formula; symmetry; method; remark; energy of mixing from Ga2Se2Te and Ga2S2Te in the I41md structure [meV/atom]
Ga2SeSTe; Cc; r2SCAN+D3(BJ)-ATM; doubtful: it includes the strain energy of another functional's geometry; 0.468